LAK on r2SCAN geometries gives an O atom (neighbours Ga at 1.78 Å (which has 4 O), In at 2.07 Å (6 O), In at 2.36 Å (6 O); 2.98 Å from the defect) at an O vacancy holding two H (charge 0; as two H on metals; the missing O was bonded to 2 In and 1 Zn; nearest metals In at 2.0 Å, In at 2.4 Å, Zn at 3.2 Å, Ga at 3.3 Å and Ga at 3.6 Å) in amorphous form of InGaZnO4 (remark: such values missed their lab check; a learned potential made the glass) a nuclear quadrupole coupling constant C_Q of ¹⁷O of 4.27 MHz and an electric field gradient asymmetry parameter of 0.83.